Relaxed structures from a DFT study of S on C's site at the Lomer edge dislocation in C (Fd-3m)

They can include metastable forms and reference structures, such as a clean host or a free molecule. Learned potentials proposed many of the starting structures, and made any amorphous part.

The defect in the dipole's cell (C559S, charge -2), relaxed in r2SCAN:
560
Lattice="12.608 -12.6352 -1.2587 12.6073 12.6352 1.2585 0 0 10.0687" pbc="T T T"
C 12.623 -11.266 0.003
C 13.989 -10.376 0
C 11.485 -10.326 0.01
C 12.911 -7.664 0
C 15.448 -7.683 -0.004
C 7.974 -7.577 0.004
C 10.436 -7.635 0.003
C 11.684 -6.76 0.001
C 14.188 -6.767 -0.002
C 16.751 -6.772 -0.009
C 9.221 -6.747 0.003
C 5.484 -4.236 0.002
C 7.96 -4.236 0.002
C 10.391 -4.136 0.002
C 12.851 -4.07 0.001
C 15.392 -4.029 -0.001
C 18.008 -3.94 -0.029
C 20.65 -3.94 -0.029
C 6.722 -3.437 0.001
C 4.315 -3.308 0.001
C 9.129 -3.308 0.001
C 11.544 -3.191 0.001
C 14.037 -3.144 0
C 16.603 -3.069 -0.007
C 22.055 -3.07 -0.007
C 19.327 -2.966 0.022
C 5.925 -0.849 0
C 7.52 -0.849 0
C 1.004 -0.467 0.001
C 3.506 -0.544 0
C 9.938 -0.544 0
C 12.44 -0.467 0.001
C 14.951 -0.409 0.007
C 23.707 -0.409 0.006
C 17.478 -0.272 0.017
C 21.179 -0.273 0.015
C 16.749 -5.842 1.247
C 19.33 -5.83 1.243
C 18.028 -4.884 1.24
C 6.722 5.859 1.248
C 9.301 5.862 1.249
C 12.48 -12.156 1.261
C 14.072 -9.481 1.258
C 11.57 -9.438 1.264
C 12.872 -8.559 1.261
C 15.415 -8.597 1.254
C 10.402 -8.505 1.263
C 6.722 -5.907 1.262
C 9.22 -5.899 1.261
C 11.682 -5.877 1.26
C 14.185 -5.86 1.257
C 5.471 -5.072 1.261
C 7.973 -5.072 1.261
C 10.43 -5.006 1.26
C 12.9 -4.967 1.259
C 15.434 -4.941 1.254
C 6.722 -2.627 1.259
C 4.381 -2.44 1.259
C 9.063 -2.441 1.259
C 11.455 -2.297 1.26
C 13.956 -2.249 1.26
C 16.545 -2.174 1.259
C 22.112 -2.175 1.259
C 19.328 -2.061 1.259
C 5.638 -1.677 1.259
C 7.806 -1.677 1.259
C 3.323 -1.433 1.259
C 10.121 -1.433 1.259
C 12.587 -1.357 1.26
C 15.109 -1.301 1.262
C 23.551 -1.3 1.261
C 17.71 -1.171 1.262
C 20.948 -1.171 1.26
C 5.174 1.192 1.256
C 8.271 1.192 1.257
C 2.544 1.314 1.258
C 10.9 1.314 1.258
C 13.428 1.369 1.262
C 15.887 1.453 1.272
C 22.77 1.452 1.271
C 18.237 1.665 1.263
C 20.421 1.664 1.263
C 6.722 2.079 1.255
C 3.981 2.188 1.256
C 9.463 2.188 1.256
C 12.063 2.259 1.259
C 14.566 2.31 1.269
C 16.975 2.436 1.266
C 21.683 2.435 1.266
C 19.329 2.612 1.263
C 5.428 4.914 1.251
C 8.016 4.914 1.251
C 10.604 4.952 1.254
C 13.14 4.972 1.259
C 15.615 5.001 1.262
C 18.077 5.059 1.263
C 11.863 5.868 1.256
C 14.367 5.876 1.26
C 16.83 5.889 1.262
C 19.329 5.893 1.262
C 15.661 8.5 1.26
C 10.659 8.607 1.257
C 13.2 8.565 1.26
C 14.508 9.444 1.259
C 12.015 9.491 1.258
C 12.619 -11.269 2.519
C 13.988 -10.377 2.516
C 11.479 -10.332 2.521
C 12.911 -7.664 2.517
C 15.447 -7.685 2.511
C 7.974 -7.577 2.522
C 10.435 -7.635 2.521
C 11.684 -6.76 2.519
C 14.188 -6.768 2.515
C 16.75 -6.776 2.507
C 9.221 -6.747 2.521
C 5.483 -4.235 2.519
C 7.961 -4.235 2.519
C 10.393 -4.135 2.518
C 12.857 -4.07 2.517
C 15.401 -4.03 2.515
C 18.01 -3.961 2.505
C 20.649 -3.961 2.505
C 6.722 -3.437 2.518
C 4.314 -3.307 2.518
C 9.131 -3.307 2.518
C 11.549 -3.191 2.518
C 14.05 -3.145 2.517
C 16.631 -3.082 2.514
C 22.028 -3.082 2.513
C 19.329 -2.981 2.513
C 5.924 -0.849 2.517
C 7.52 -0.849 2.517
C 0.995 -0.469 2.518
C 3.503 -0.545 2.517
C 9.941 -0.545 2.517
C 12.449 -0.469 2.518
C 14.977 -0.418 2.521
C 23.681 -0.418 2.521
C 17.581 -0.312 2.525
C 21.076 -0.313 2.524
C 5.004 0.313 2.515
C 8.44 0.313 2.516
C 2.402 0.428 2.517
C 11.042 0.428 2.517
C 13.572 0.479 2.52
C 16.077 0.558 2.527
C 22.581 0.557 2.526
C 18.522 0.836 2.522
C 20.136 0.836 2.522
C 6.722 3.005 2.512
C 4.046 3.094 2.513
C 9.398 3.094 2.513
C 11.979 3.154 2.516
C 14.481 3.198 2.522
C 16.914 3.3 2.523
C 21.744 3.299 2.523
C 19.329 3.421 2.523
C 5.41 3.979 2.51
C 8.034 3.979 2.511
C 10.637 4.038 2.513
C 13.179 4.076 2.519
C 15.649 4.131 2.522
C 18.089 4.222 2.522
C 20.57 4.222 2.522
C 16.831 6.736 2.52
C 9.303 6.793 2.506
C 11.866 6.775 2.515
C 14.369 6.758 2.519
C 15.621 7.629 2.519
C 10.617 7.695 2.513
C 13.152 7.668 2.517
C 8.023 7.752 2.498
C 14.596 10.338 2.518
C 12.096 10.387 2.518
C 13.464 11.278 2.518
C 12.481 -12.156 3.776
C 14.071 -9.483 3.773
C 11.568 -9.44 3.777
C 12.871 -8.561 3.775
C 15.413 -8.6 3.77
C 10.4 -8.506 3.779
C 6.722 -5.907 3.779
C 9.22 -5.899 3.778
C 11.682 -5.878 3.776
C 14.186 -5.862 3.773
C 16.747 -5.853 3.764
C 19.33 -5.843 3.763
C 5.471 -5.072 3.778
C 7.973 -5.072 3.778
C 10.431 -5.006 3.777
C 12.901 -4.968 3.775
C 15.437 -4.944 3.771
C 18.025 -4.901 3.761
C 6.722 -2.627 3.776
C 4.38 -2.44 3.776
C 9.064 -2.44 3.776
C 11.459 -2.297 3.776
C 13.965 -2.251 3.776
C 16.567 -2.184 3.777
C 22.092 -2.184 3.776
C 19.33 -2.08 3.766
C 5.638 -1.677 3.776
C 7.806 -1.677 3.776
C 3.321 -1.434 3.775
C 10.123 -1.434 3.776
C 12.592 -1.358 3.776
C 15.122 -1.304 3.778
C 23.537 -1.304 3.777
C 17.755 -1.189 3.784
C 20.903 -1.19 3.783
C 5.173 1.192 3.773
C 8.271 1.191 3.773
C 2.542 1.313 3.774
C 10.902 1.313 3.774
C 13.432 1.367 3.777
C 15.905 1.438 3.783
C 22.753 1.437 3.783
C 18.241 1.66 3.784
C 20.417 1.66 3.784
C 6.722 2.078 3.771
C 3.98 2.188 3.772
C 9.464 2.187 3.773
C 12.064 2.258 3.775
C 14.571 2.304 3.78
C 16.979 2.431 3.782
C 21.679 2.431 3.782
C 19.329 2.61 3.784
C 5.427 4.913 3.767
C 8.017 4.913 3.767
C 10.605 4.95 3.77
C 13.14 4.972 3.776
C 15.616 5 3.779
C 18.077 5.058 3.781
C 6.722 5.859 3.764
C 9.302 5.859 3.766
C 11.864 5.867 3.773
C 14.367 5.875 3.777
C 16.83 5.888 3.779
C 19.329 5.893 3.78
C 15.658 8.5 3.777
C 10.65 8.605 3.773
C 13.194 8.565 3.776
C 14.502 9.444 3.776
C 12.001 9.49 3.775
C 12.622 -11.268 5.034
C 13.989 -10.377 5.033
C 11.482 -10.33 5.033
C 12.91 -7.666 5.033
C 15.445 -7.689 5.026
C 7.974 -7.577 5.039
C 10.435 -7.636 5.037
C 11.684 -6.761 5.035
C 14.187 -6.77 5.031
C 16.744 -6.787 5.022
C 9.221 -6.747 5.037
C 5.483 -4.235 5.036
C 7.961 -4.235 5.035
C 10.393 -4.135 5.035
C 12.857 -4.071 5.033
C 15.402 -4.032 5.03
C 18.005 -3.98 5.016
C 20.656 -3.982 5.015
C 6.722 -3.437 5.035
C 4.314 -3.307 5.035
C 9.13 -3.307 5.035
C 11.549 -3.191 5.034
C 14.05 -3.146 5.033
C 16.632 -3.087 5.031
C 22.028 -3.089 5.031
C 19.332 -3.013 5.002
C 5.924 -0.849 5.034
C 7.52 -0.849 5.034
C 0.995 -0.469 5.034
C 3.503 -0.545 5.033
C 9.942 -0.545 5.033
C 12.449 -0.469 5.034
C 14.978 -0.42 5.036
C 23.68 -0.421 5.036
C 5.004 0.313 5.032
C 8.439 0.313 5.032
C 2.402 0.428 5.033
C 11.042 0.428 5.033
C 13.571 0.48 5.034
C 16.08 0.552 5.039
C 22.577 0.551 5.04
C 18.524 0.83 5.048
C 20.134 0.829 5.047
C 6.722 3.003 5.028
C 4.045 3.092 5.029
C 9.399 3.092 5.029
C 11.98 3.152 5.032
C 14.482 3.196 5.036
C 16.915 3.297 5.04
C 21.743 3.297 5.04
C 19.329 3.418 5.043
C 5.41 3.976 5.027
C 8.034 3.976 5.027
C 10.639 4.035 5.029
C 13.18 4.075 5.034
C 15.65 4.129 5.038
C 18.089 4.221 5.04
C 20.569 4.221 5.04
C 16.831 6.736 5.037
C 9.305 6.782 5.022
C 11.866 6.773 5.031
C 14.369 6.758 5.035
C 15.621 7.629 5.035
C 8.028 7.733 5.019
C 10.615 7.691 5.029
C 13.15 7.668 5.034
C 14.593 10.338 5.034
C 12.086 10.384 5.035
C 13.459 11.278 5.034
C 17.587 -0.322 5.053
C 21.069 -0.324 5.052
C 12.487 -12.157 6.293
C 14.072 -9.482 6.291
C 11.569 -9.44 6.295
C 12.871 -8.561 6.292
C 15.414 -8.599 6.289
C 10.401 -8.506 6.296
C 6.722 -5.907 6.295
C 9.22 -5.9 6.295
C 11.682 -5.878 6.293
C 14.184 -5.862 6.289
C 16.742 -5.864 6.275
C 19.331 -5.856 6.275
C 5.471 -5.072 6.294
C 7.973 -5.072 6.294
C 10.43 -5.007 6.294
C 12.899 -4.968 6.291
C 15.434 -4.946 6.287
C 18.01 -4.922 6.271
C 6.722 -2.627 6.293
C 4.381 -2.44 6.293
C 9.063 -2.44 6.293
C 11.454 -2.297 6.292
C 13.954 -2.249 6.292
C 16.544 -2.177 6.297
C 19.34 -2.199 6.272
C 22.115 -2.18 6.296
C 5.638 -1.677 6.293
C 7.806 -1.677 6.293
C 3.323 -1.434 6.292
C 10.121 -1.433 6.292
C 12.586 -1.358 6.292
C 15.105 -1.303 6.292
C 23.553 -1.304 6.291
C 17.699 -1.185 6.321
C 20.953 -1.193 6.319
C 5.173 1.191 6.29
C 8.27 1.191 6.29
C 2.544 1.314 6.291
C 10.9 1.314 6.291
C 13.429 1.368 6.293
C 15.894 1.445 6.297
C 22.763 1.444 6.296
C 18.238 1.656 6.307
C 20.419 1.655 6.307
C 6.722 2.077 6.288
C 3.98 2.187 6.289
C 9.464 2.187 6.289
C 12.063 2.258 6.292
C 14.568 2.306 6.292
C 16.977 2.43 6.3
C 21.68 2.429 6.3
C 19.329 2.606 6.304
C 5.426 4.906 6.283
C 8.018 4.906 6.283
C 10.607 4.945 6.284
C 13.141 4.97 6.292
C 15.616 4.999 6.295
C 18.077 5.058 6.297
C 6.722 5.847 6.282
C 9.309 5.848 6.281
C 11.865 5.865 6.289
C 14.367 5.874 6.293
C 16.83 5.888 6.295
C 19.329 5.892 6.296
C 15.658 8.5 6.293
C 10.65 8.602 6.289
C 13.195 8.565 6.292
C 14.502 9.444 6.293
C 12.002 9.489 6.292
C 19.336 -3.201 7.356
C 15.447 -7.685 7.547
C 14.188 -6.769 7.549
C 16.749 -6.779 7.542
C 12.852 -4.071 7.55
C 15.397 -4.03 7.546
C 18.035 -3.993 7.514
C 20.629 -3.994 7.516
C 14.038 -3.145 7.55
C 16.609 -3.073 7.55
C 22.052 -3.074 7.549
C 5.005 0.313 7.55
C 8.439 0.313 7.55
C 22.601 0.568 7.549
C 6.722 3.002 7.546
C 4.046 3.092 7.547
C 9.398 3.092 7.547
C 5.41 3.975 7.545
C 8.034 3.975 7.545
C 10.637 4.036 7.547
C 9.311 6.771 7.533
C 11.867 6.773 7.548
C 8.044 7.711 7.529
C 10.618 7.688 7.545
C 13.152 7.667 7.55
C 12.097 10.386 7.55
C 12.623 -11.268 7.553
C 13.989 -10.377 7.551
C 11.483 -10.329 7.555
C 12.911 -7.665 7.551
C 7.975 -7.577 7.555
C 10.436 -7.635 7.554
C 11.684 -6.76 7.552
C 9.221 -6.747 7.554
C 5.484 -4.236 7.553
C 7.96 -4.236 7.553
C 10.391 -4.136 7.552
C 6.722 -3.437 7.552
C 4.315 -3.308 7.552
C 9.129 -3.308 7.552
C 11.544 -3.191 7.551
C 5.925 -0.849 7.551
C 7.52 -0.849 7.551
C 1.004 -0.468 7.551
C 3.506 -0.544 7.55
C 9.938 -0.544 7.55
C 12.44 -0.468 7.551
C 14.953 -0.412 7.552
C 23.705 -0.413 7.551
C 17.497 -0.294 7.566
C 21.157 -0.298 7.566
C 2.405 0.428 7.55
C 11.039 0.429 7.55
C 13.565 0.478 7.552
C 16.056 0.57 7.551
C 18.51 0.821 7.57
C 20.146 0.82 7.569
C 11.979 3.153 7.55
C 14.482 3.196 7.553
C 16.913 3.298 7.557
C 21.745 3.297 7.557
C 19.329 3.42 7.558
C 13.18 4.075 7.551
C 15.649 4.13 7.554
C 18.088 4.222 7.556
C 20.57 4.221 7.556
C 16.831 6.736 7.553
C 14.37 6.757 7.551
C 15.621 7.629 7.552
C 14.597 10.338 7.551
C 13.465 11.278 7.551
C 12.488 -12.156 8.814
C 14.072 -9.481 8.809
C 11.57 -9.438 8.814
C 12.872 -8.56 8.811
C 15.415 -8.597 8.807
C 10.402 -8.505 8.814
C 6.722 -5.907 8.813
C 9.22 -5.899 8.812
C 11.682 -5.877 8.811
C 14.186 -5.86 8.807
C 16.752 -5.844 8.801
C 19.33 -5.836 8.8
C 5.471 -5.072 8.812
C 7.973 -5.072 8.812
C 10.43 -5.006 8.811
C 12.899 -4.967 8.809
C 15.437 -4.941 8.805
C 18.036 -4.893 8.792
C 6.722 -2.628 8.81
C 4.384 -2.441 8.81
C 9.06 -2.441 8.81
C 11.445 -2.296 8.81
C 13.922 -2.245 8.811
C 16.447 -2.157 8.813
C 22.211 -2.157 8.813
C 5.639 -1.677 8.81
C 7.805 -1.677 8.81
C 3.328 -1.434 8.81
C 10.116 -1.434 8.81
C 12.572 -1.358 8.811
C 15.062 -1.309 8.812
C 23.597 -1.309 8.811
C 17.476 -1.122 8.847
C 21.181 -1.124 8.845
C 5.174 1.192 8.808
C 8.27 1.192 8.808
C 2.545 1.314 8.809
C 10.899 1.314 8.809
C 13.428 1.368 8.812
C 22.767 1.448 8.818
C 15.89 1.45 8.819
C 18.238 1.662 8.819
C 20.419 1.662 8.819
C 6.722 2.078 8.806
C 3.981 2.188 8.807
C 9.463 2.188 8.807
C 12.062 2.258 8.81
C 14.568 2.306 8.815
C 16.975 2.433 8.817
C 21.682 2.432 8.817
C 19.329 2.611 8.817
C 5.428 4.91 8.802
C 8.016 4.909 8.802
C 10.604 4.95 8.806
C 13.141 4.971 8.81
C 15.615 5 8.813
C 18.077 5.059 8.814
C 6.723 5.85 8.799
C 9.303 5.855 8.8
C 11.863 5.867 8.808
C 14.367 5.875 8.811
C 16.83 5.888 8.812
C 19.329 5.893 8.813
C 15.661 8.5 8.81
C 10.656 8.605 8.804
C 13.2 8.564 8.808
C 14.508 9.444 8.81
C 12.014 9.49 8.808
S 19.322 -1.566 8.861
C 5.005 0.313 10.067
C 8.439 0.313 10.067
C 2.405 0.428 10.069
C 11.039 0.429 10.069
C 13.564 0.479 10.073
C 16.05 0.579 10.096
C 22.607 0.578 10.095
C 18.507 0.831 10.074
C 20.15 0.831 10.073
C 6.722 3.004 10.064
C 4.046 3.094 10.065
C 9.398 3.094 10.065
C 11.979 3.154 10.068
C 14.481 3.198 10.073
C 16.912 3.3 10.074
C 21.745 3.3 10.074
C 19.329 3.422 10.074
C 5.411 3.978 10.063
C 8.033 3.978 10.063
C 10.636 4.038 10.066
C 13.18 4.076 10.07
C 15.649 4.131 10.073
C 18.088 4.223 10.073
C 20.57 4.223 10.073
C 16.831 6.736 10.071
C 9.3 6.791 10.059
C 11.866 6.775 10.066
C 14.369 6.758 10.069
C 15.622 7.629 10.07
C 8.017 7.741 10.051
C 10.615 7.695 10.064
C 13.152 7.669 10.068
C 14.607 10.339 10.069
C 12.13 10.39 10.069
C 13.479 11.277 10.069
